Simulation summary

Ca2CuRhN2 (Pmmm) was studied in hybrid DFT (HSE06), where its computed Eg equals 0.00 eV.
NbS (Pnma) was studied in DFT (r2SCAN), where its main component Vzz of the EFG tensor at Nb equals -2.22 ×10²¹ V/m², its quadrupole asymmetry parameter for niobium equals 0.93, its Nb quadrupolar coupling magnitude equals 17.1 MHz, its highest-frequency Nb NQR line equals 2.64 MHz, its main component Vzz of the EFG tensor at S equals 1.18 ×10²¹ V/m² and its quadrupole asymmetry parameter for sulfur equals 0.19.
MgMnF4 (Cmmm) was studied in r²SCAN+U, where its average QTAIM charge of Mg equals 1.80 e, its average QTAIM charge of Mn equals 1.66 e and its average QTAIM charge of F equals -0.86 e.
Within r²SCAN+rVV10, monoclinic Cu2Se (copper(I) selenide) (C2/m) is found to have an imaginary part of the interband dielectric function at 0.5 eV of 2.6, an imaginary part of the interband dielectric function at 0.75 eV of 3.2, an imaginary part of the interband dielectric function at 1 eV of 4.9, an imaginary part of the interband dielectric function at 1.25 eV of 7.0, an imaginary part of the interband dielectric function at 1.5 eV of 12 and an imaginary part of the interband dielectric function at 2 eV of 15.